Calculated properties

[r2SCAN+rVV10] AlMe2Cl adsorbed on hydroxylated monoclinic ZrO2(-111), with 2.3 terminal OH, 2.3 bridging OH and 2.3 H2O per nm², molecular adsorbate, areal density 0.75 nm⁻² (remark: a bond of the surface opens): shortest bond from adsorbate Cl to surface Zr = 2.80 Å, shortest bond from adsorbate Al to surface O = 1.84 Å, largest change in Al-Cl bond length on adsorption = 0.169 Å, largest change in Al-C bond length on adsorption = 0.029 Å